Simulation summary

- trisilicon tetranitride, recoiling N atom, β-Si3N4 structure, on a threefold axis, bonded to 3 Si, 182-atom cell at 0 K, kicked about 3° off [10-10], 6° from pointing at a bonded neighbour, on a line that passes 0.2 Å from the Si atom 1.7 Å ahead, one trajectory after a recoil of 46.9 eV: r2SCAN molecular dynamics PKA kinetic energy at t = 26.35 fs 1.81 eV, PKA kinetic energy at t = 39.68 fs 0.72 eV, PKA kinetic energy at t = 59.2 fs 0.29 eV, PKA kinetic energy at t = 88.4 fs 0.23 eV, PKA kinetic energy at t = 129.92 fs 0.12 eV, PKA kinetic energy at t = 194.41 fs 0.05 eV
- GaN (P63mc), recoiling Ga atom, wurtzite structure, bonded to 4 N, 192-atom cell at 0 K, kicked along [-0.7 1 -0.3 0.12], 50° from pointing at a bonded neighbour, on a line that passes 0.8 Å from the Ga atom 3.1 Å ahead, one trajectory after a recoil of 35.7 eV: r2SCAN molecular dynamics PKA kinetic energy at t = 5.66 fs 33.44 eV, PKA kinetic energy at t = 7.95 fs 31.73 eV, PKA kinetic energy at t = 11.46 fs 28.99 eV, PKA kinetic energy at t = 17.65 fs 22.25 eV, PKA kinetic energy at t = 26.18 fs 11.78 eV, PKA kinetic energy at t = 38.89 fs 7.35 eV
- gallium(III) antimonide (#216), recoiling Sb atom, bonded to 4 Ga, 144-atom cell at 0 K, kicked along [0.32 -0.48 1], 26° from pointing at a bonded neighbour, on a line that passes 1.2 Å from the Ga atom 2.4 Å ahead, one trajectory after a recoil of 11.9 eV: r2SCAN molecular dynamics PKA kinetic energy at t = 78.66 fs 1.11 eV, PKA kinetic energy at t = 116.44 fs 0.35 eV, PKA kinetic energy at t = 171.16 fs 0.07 eV, PKA kinetic energy at t = 261.16 fs 0.47 eV, PKA kinetic energy at t = 388.66 fs 0.16 eV, PKA kinetic energy at t = 576.16 fs 0.31 eV